Simulation summary

Compound & Symmetry & System & Functional & Remark & Result & lab value \\
\hline
(010)-oriented In$_{3}$P$_{2}$Sb surface & Imm2, no. 44 & 6.4-Å-thick slab & rSCAN & - & electron affinity 4.48 eV & - \\
ThGaSi & I-4m2 & - & r²SCAN & - & lattice constant a 4.230 Å; lattice constant c 14.34 Å; density 8.537 g/cm³; mean distance to the nearest neighbour 2.658 Å; shortest distance between two atoms 2.362 Å & - \\
(010)-oriented Ge$_{4}$SiSn surface & Imm2, no. 44 & hydrogen-terminated film, 8.2 Å thick & HSE06 & - & theoretical smallest direct gap 1.517 eV & - \\
Pt2Mo-type VNi2 & Immm & (001) surface, 15.0 Å film & PBEsol & - & mean distance to the nearest neighbour 2.473 Å; distance between the film's outermost nuclei 13.64 Å; shortest distance between two atoms 2.468 Å & - \\
Bi$_{2}$SSb$_{2}$SeTe$_{4}$ & - & freestanding sheet & HSE06 & - & theoretical band gap 1.27 eV & - \\
BaGeIn$_{2}$Si & I4mm, no. 107 & - & r²SCAN & doubtful & density of states within about 0.2 eV of the Fermi level 0.322 states/eV per atom & - \\
PtSeTe & P-3m1 & Nb substituting for Pt (next to 6 Te), 1 in 8 & PBE & - & density of states within about 0.4 eV of the Fermi level 0.271 states/eV per atom & - \\
Pt4GeSi & C2/m & (010) surface, 6.0 Å film & r²SCAN & doubtful: it includes the strain energy of another functional's geometry & surface energy 1.52 J/m² & - \\
O$_{2}$Ti(B) & - & (001) surface plane, 12.7-Å-thick slab & PBEsol & - & electron affinity 4.65 eV & TiO2 (rutile, P42/mnm): electron affinity = 3.9 eV (approximate) \\
Ge3SiO8 & P2/m & neutral Ge vacancy (site 2 of 2), 48-atom cell & r²SCAN & - & mean outward shift of the defect site's first shell of neighbours 0.055 Å; largest shift of a host atom 0.096 Å & - \\
NaNbO3 & R3c & (11-20) surface, 11.0 Å film & BLYP & - & ionization potential 6.16 eV & - \\
Ge & I4$_{1}$/amd, no. 141 & with +1% equibiaxial strain applied parallel to (001) & GFN1-xTB (tight binding) & - & density of states within about 0.4 eV of the Fermi level 0.059 states/eV per atom & - \\
CaO$_{2}$Zn & P3m1, no. 156 & neutral antisite Zn on the Ca sublattice ($\mathrm{Zn_{Ca}}$) (site 1 of 3), 36-atom supercell, referenced to the pure elements & PET-OMat-S (machine-learned potential) & - & formation energy 2.58 eV & - \\
ordered Sn$_{0.25}$Si$_{0.25}$Ge$_{0.5}$ & I$\bar{4}$2d, no. 122 & - & PBEsol & - & volume 24.6 Å³ per atom & - \\
BiSbSe$_{3}$ & R3m, no. 160 & freestanding sheet, 2-layer stack & HSE06 & - & theoretical smallest direct gap 0.741 eV & - \\
Nb3MoN4 & Pmm2 & neutral Mo vacancy, 32-atom cell, from the pure elements & SCAN & doubtful: it includes the strain energy of another functional's geometry & formation energy 0.85 eV & - \\
calcite-type CNiO$_{3}$ & - & neutral Ni monovacancy ($\mathrm{V_{Ni}}$), 30-atom supercell, referenced to the pure elements & r²SCAN & doubtful: it includes the strain energy of another functional's geometry & formation energy 4.63 eV & - \\
Cd3SSeTe & Cm & (010) surface, 6.6 Å film & LDA & - & electron affinity 4.29 eV & - \\
(11$\bar{2}$0)-oriented GaLiSe$_{2}$ surface & R3m, no. 160 & 6.1-Å-thick slab & optB88-vdW & doubtful: it includes the strain energy of another functional's geometry & surface energy 0.45 J/m² & - \\
SnSi3O8 & Immm & Ag substituting for Si (6-fold site), 1 in 12 & r²SCAN & - & substitution energy 10.15 eV & - \\
AgCuO$_{2}$ & C2/m, no. 12 & - & PBE & doubtful & formation energy -0.37 eV per atom & - \\
rhombohedral BN & - & freestanding sheet, 3-layer stack & PBEsol & doubtful & electron affinity 1.80 eV & BN (cubic, F-43m): electron affinity = -0.3 eV \\
O$_{3}$PbSn$_{2}$ & P2$_{1}$/m, no. 11 & freestanding sheet, 2-layer stack & HSE06@PBE & - & electron affinity 2.87 eV & - \\
NbMo2 & P-3m1 & - & SevenNet-0 (machine-learned potential) & - & formation energy -0.18 eV per atom & - \\
AsGaInN & R3m, no. 160 & neutral antisite As on the Ga sublattice ($\mathrm{As_{Ga}}$), 28 atoms per supercell & optB88-vdW & - & density of states within about 0.4 eV of the Fermi level 0.144 states/eV per atom & - \\
WC-type NbN & P-6m2 & (11-20) surface, 7.4 Å film & LDA & doubtful: it includes the strain energy of another functional's geometry & surface energy 3.31 J/m² & - \\
(001)-oriented anatase-type O$_{2}$Zr surface & - & 13.3-Å-thick slab & PET-OMAD-S (machine-learned potential) & - & surface energy 1.21 J/m² & O2Zr (monoclinic, P21/c): mean surface energy = 1.9 J/m² (surface enthalpy, derived from calorimetric data) \\
(110)-oriented CsCl-type BrCs surface & Pm$\bar{3}$m, no. 221 & 18.0-Å-thick slab & LDA+SOC & - & electron affinity 1.60 eV & - \\
AlCuO$_{4}$Sn & Imma, no. 74 & neutral antisite Sn on the Cu sublattice ($\mathrm{Sn_{Cu}}$), 28 atoms per supercell & PBE & - & net spin moment of the cell 0.000 μB; largest spin moment on one atom 0.000 μB & - \\
ordered WSe$_{1.25}$S$_{0.75}$ & Cm, no. 8 & Bi substituting for S ($\mathrm{Bi_{S}}$) (site 1 of 3), 1 out of 6 & r2SCAN+D3(BJ)-ATM & doubtful: the moment doesn't fit the electron count, so bands are partly filled on this k-mesh & net spin moment of the cell 0.884 μB; largest spin moment on one atom 0.110 μB & - \\
YTh3N4 & Pm-3m & - & PET-MAD-S 1.6 (machine-learned potential) & - & transverse speed of sound in a polycrystal 2.785 km/s; elastic Debye temperature 363.6 K & - \\
Al$_{2}$NP & R3m, no. 160 & - & PET-OMat-S+D3(BJ) (machine-learned potential) & without LO-TO splitting & highest zone-center phonon frequency 650 cm⁻¹ & - \\